| formula | space group | case | theory | remark | result |
|---|---|---|---|---|---|
| MgAlO(PO₄) | P2₁/c, #14 | T = 300 K | r2SCAN | - | lattice component of thermal conductivity (κl) 9.9 W/(m K); monoisotopic lattice thermal conductivity 10 W/(m K); phonon thermal conductivity for a grain size of 100 nm 5.8 W/(m K); lattice thermal diffusivity 4.7 mm²/s; volumetric heat capacity at constant volume 2.11 MJ/(m³ K); anharmonic phonon linewidth as a percentage of phonon frequency (weighted by heat capacity) 1.2 |
| Cs2Cu2TiSe4 | P42/mcm | - | HSE06 | - | electronic dielectric constant 5.24; refractive index 2.29; birefringence Δn 0.226; normal-incidence reflectance below the band gap 0.154; electronic polarizability 33.8 Å³ per formula unit |
| AgVF₆ | C2/m, #12 | conduction electrons | r2SCAN with spin–orbit coupling | The undoped crystal's own electrons and holes change the coefficient by 10 μV/K or more up to 10¹⁸ per cm³ at 600 K and up to 10²⁰ at 900 K, and the second set's often at heavier doping and lower temperature too. Those values, of which some even have their sign reversed, hang on the gap, and on giving electrons and holes the same relaxation time. r2SCAN usually makes a gap too narrow. HSE06 gives these bands a gap of 2.10 eV; The electrons are so heavy that they may hop rather than move in bands, which the calculation assumes | maximum S²σ/τ at 300 K 8.5 ×10¹⁰ W/(m K² s); maximum S²σ/τ at 600 K 7.3 ×10¹⁰ W/(m K² s); maximum S²σ/τ at 900 K 5.6 ×10¹⁰ W/(m K² s) |
| BaV₂O₆ | C222, #21 | - | r2SCAN | has imaginary modes; without LO-TO splitting | highest phonon wavenumber at q = 0 (without LO–TO splitting) 1001 cm⁻¹ |